First-principles data

tetragonal Ni2ScP2 (I4/mmm) by r²SCAN → bulk modulus K 170 GPa
hexagonal LiF·3H2O (P6322) by r²SCAN+rVV10 → magnetization M 0.00 μB/atom
tetragonal BeAg2Br4 (I-42m) by r²SCAN+rVV10 → formation enthalpy -0.70 eV per atom
rhombohedral Na3ScO2N6 (R-3m) by HSE → magnetization M 0.00 μB/atom
cubic MgCu2O4 (Fd-3m) by GGA-PBEsol → cell volume per atom 10.2 A^3/atom
tetragonal PdRb2H4 (P42/mnm) by HSE → calculated band gap Eg 4.32 eV
tetragonal Co2AsO4Cl (I41/amd) by r²SCAN+U → formation enthalpy -1.29 eV per atom
LaIrH5 (Immm) by r²SCAN → cell volume per atom 9.8 A^3/atom
triclinic Re3S4Br (P-1) by GGA-PBE → calculated band gap Eg 1.42 eV; vs lab value: Re3S4Br (phase not stated): band gap = 1.7 eV (probable indirect transition, photocurrent action spectrum)
normal spinel cobalt gallate by r²SCAN+U → ρ 5.98 g cm⁻³
triclinic silver hexathiohypodiphosphate (P-1) by r²SCAN+D4 → magnetization M 0.00 μB/atom
tetragonal CoLi2F6 (P42/mnm) by r²SCAN+U → ρ 3.48 g cm⁻³, E_hull (compound itself excluded from the hull) -65 meV/atom